We ran PBE on layered LCO and found that its lowest optical phonon frequency at Γ (imaginary shown as negative) is 222.0 cm-1.

When WC-type MoN (+0.8% (0001) biaxial strain) is calculated with PBEsol, the lowest optical phonon frequency at Γ (imaginary shown as negative) is 494.7 cm-1.

We ran PET-OMat-S+D3(BJ) (machine-learned potential) on CsNaPb2Cl6 (space group P4/mmm) and found that its lowest optical phonon frequency at Γ (imaginary shown as negative) is 16.90 cm-1.

When InGaP<sub>2</sub> (space group P3m1) (sheared by +3% between the [11-20] and [1-100] axes) is calculated with PBEsol, the lowest optical phonon frequency at Γ (imaginary shown as negative) is 59.58 cm-1.

We ran PET-OMAD-S+D3(BJ) (machine-learned potential) on O1-NiO<sub>2</sub> (space group P-3m1) (-0.75% (0001) biaxial strain) and found that its lowest optical phonon frequency at Γ (imaginary shown as negative) is 490.9 cm-1.

We ran r2SCAN on an isolated sheet of MoS<sub>2</sub> (-1.2% in-plane biaxial strain) and found that its lowest optical phonon frequency at Γ (imaginary shown as negative) is 287.1 cm-1.

We ran PET-OMat-S+D3(BJ) (machine-learned potential) on As<sub>2</sub>Te<sub>3</sub> (space group C2/m) (uniaxial strain ε = +1.6% along [100]) and found that its lowest optical phonon frequency at Γ (imaginary shown as negative) is 51.48 cm-1.

When wurtzite CdS (space group P6<sub>3</sub>mc) is calculated with RPBE+D3, the lowest optical phonon frequency at Γ (imaginary shown as negative) is 39.48 cm-1.

We ran PBEsol on K<sub>5</sub>AgSe<sub>3</sub> (space group P-62m) (-0.75% (0001) biaxial strain) and found that its lowest optical phonon frequency at Γ (imaginary shown as negative) is 14.33 cm-1.

We ran MACE-MPA-0 (machine-learned potential) on SrGaSn (space group P6<sub>3</sub>/mmc) and found that its lowest optical phonon frequency at Γ (imaginary shown as negative) is 35.57 cm-1.

When Cd3SSeTe (space group P3m1) is calculated with revPBE+D3, the lowest optical phonon frequency at Γ (imaginary shown as negative) is 12.70 cm-1.

We ran LDA on InAlSb<sub>2</sub> (space group P3m1) (+2% strain along the [11-20] axis, no transverse cell relaxation) and found that its lowest optical phonon frequency at Γ (imaginary shown as negative) is 37.97 cm-1.